Computed values

When the C_{i} defect in β-N4Si3 (charge +1, spin 1/2, about C1 symmetry, nucleus: Si with 4 N at 1.70 to 1.73 Å, 2.54 Å from the atom with the most spin) is calculated with HSE06 (remark: the isotropic part lacks core polarization), the ²⁹Si principal hyperfine coupling constant (smallest in magnitude) is -75.7 MHz, the middle principal silicon-29 HFC value by magnitude is -76.3 MHz and the largest-magnitude principal component of A(²⁹Si) is -92.4 MHz.
We ran HSE06 on C_{i}–Ge_{Si} in Si (charge +1, spin 1/2, about Cs symmetry, nucleus: Si with 1 C at 1.77 Å and 2 Si at 2.29 Å, 1.77 Å from the atom with the most spin) (remark: sensitive to the k-mesh; rough, as it's sensitive to the k-mesh; the isotropic part lacks core polarization) and found that its ²⁹Si principal hyperfine coupling constant (smallest in magnitude) is 39.7 MHz, its middle principal silicon-29 HFC value by magnitude is 40.1 MHz and its largest-magnitude principal component of A(²⁹Si) is 40.6 MHz.
When a vacancy of Si in 3C-SiC [F-43m] (3C polytype, charge -1, spin 3/2, about Td symmetry, nucleus: Si with 4 C at 1.88 to 1.89 Å, 4.73 Å from the atom with the most spin, mean of 12 alike) is calculated with HSE06 (remark: the isotropic part lacks core polarization), the ²⁹Si principal hyperfine coupling constant (smallest in magnitude) is 0.49 MHz, the middle principal silicon-29 HFC value by magnitude is 0.63 MHz and the largest-magnitude principal component of A(²⁹Si) is 0.71 MHz.
When C on O's site next to C on Si's site in alpha-quartz SiO2 [P3221] (charge -1, spin 1/2, about C1 symmetry, nucleus: Si with 4 O at 1.65 to 1.75 Å and 1 C at 2.08 Å, 2.08 Å from the atom with the most spin) is calculated with HSE06 (remark: this charge is never the stable one; the isotropic part lacks core polarization), the ²⁹Si principal hyperfine coupling constant (smallest in magnitude) is 27.8 MHz, the middle principal silicon-29 HFC value by magnitude is 28.5 MHz and the largest-magnitude principal component of A(²⁹Si) is 31.1 MHz.